DFT results

LiCaMgAlS$_{4}$ (Pc) | r²SCAN | ε$_{elec}$ from r2SCAN: 3.84
MgGeP$_{2}$ (I$\bar{4}$2d) | r²SCAN | ε$_{elec}$ from r2SCAN: 8.36